Calculated properties

We ran r2SCAN on HSE06 geometries on the La_Al–Cu_i pair in alpha-Al2O3 (charge +3, spin 1, about C1 symmetry, nucleus: O with 4 Al at 1.89 to 2.16 Å and 1 Cu at 1.93 Å, 1.93 Å from the atom with the most spin) and found that its ¹⁷O quadrupole coupling constant is -2.87 MHz and its ∫(ρ↑ − ρ↓) dV over the atom's Voronoi cell is 0.146 electrons.
We ran r2SCAN on HSE06 geometries on the Si_Hf–Li_i pair in monoclinic HfO2 (charge 0, spin 1/2, about C1 symmetry, nucleus: O with 1 Li at 2.04 Å and 3 Hf at 2.10 to 2.15 Å, 2.87 Å from the atom with the most spin) (remark: this charge is never the stable one) and found that its ¹⁷O quadrupole coupling constant is 1.28 MHz and its ∫(ρ↑ − ρ↓) dV over the atom's Voronoi cell is 0.041 electrons.
We ran r2SCAN on HSE06 geometries on the F_O–v_O pair in zircon-type HfSiO4 (charge -2, spin 1/2, about Cs symmetry, nucleus: O with 1 Si at 1.75 Å and 2 Hf at 2.08 to 2.20 Å, 3.91 Å from the atom with the most spin, mean of 2 alike) (remark: the sign means little, as η is near 1) and found that its ¹⁷O quadrupole coupling constant is -2.93 MHz.
We ran r2SCAN on HSE06 geometries on Ca on Zr's site next to Cl on O's site in monoclinic ZrO2 (space group P21/c) (charge 0, spin 1/2, on the O site with 3 Zr at a mean 2.09 Å, about C1 symmetry, nucleus: O with 3 Zr at 2.06 to 2.18 Å, 2.44 Å from the atom with the most spin) (remark: this charge is never the stable one; the sign means little, as η is near 1) and found that its ¹⁷O quadrupole coupling constant is -1.55 MHz.
When the Al_Si–Na_i pair in α-quartz SiO2 (space group P3_221) (charge -1, spin 1/2, about C1 symmetry, nucleus: O with 2 Si at 1.59 to 1.78 Å and 1 Na at 2.39 Å, 1.78 Å from the atom with the most spin) is calculated with r2SCAN on HSE06 geometries (remark: this charge is never the stable one), the ¹⁷O quadrupole coupling constant is -3.72 MHz and the ∫(ρ↑ − ρ↓) dV over the atom's Voronoi cell is 0.131 electrons.
When the Si_Hf–H_i pair in ordered Hf0.5Zr0.5O2 (space group Pc) (polar orthorhombic phase, Hf and Zr in alternate (001) planes, charge 0, spin 1/2, about C1 symmetry, nucleus: O with 1 Si at 1.64 Å, 1 Hf at 2.21 Å and 1 Zr at 2.22 Å, 1.64 Å from the atom with the most spin) is calculated with PBEsol on HSE06 geometries (remark: this charge is never the stable one; the sign means little, as η is near 1), the ¹⁷O quadrupole coupling constant is -2.69 MHz.
When the v_Y–H_i pair in cubic Y2O3 (space group Ia-3) (charge -1, spin 1/2, on the Y site with 6 O at a mean 2.28 Å, about C1 symmetry, nucleus: O with 3 Y at 2.19 to 2.21 Å and 1 H at 2.34 Å, 3.16 Å from the atom with the most spin) is calculated with r2SCAN on HSE06 geometries (remark: this charge is never the stable one), the ¹⁷O quadrupole coupling constant is -1.08 MHz and the ∫(ρ↑ − ρ↓) dV over the atom's Voronoi cell is 0.046 electrons.
We ran r2SCAN on HSE06 geometries on the Li_Zn–Na_Zn pair in wurtzite ZnO (charge -1, spin 1/2, about C1 symmetry, nucleus: O with 1 Li at 1.93 Å and 3 Zn at 1.93 to 1.95 Å, 2.92 Å from the atom with the most spin) and found that its ¹⁷O quadrupole coupling constant is 2.29 MHz and its ∫(ρ↑ − ρ↓) dV over the atom's Voronoi cell is 0.074 electrons.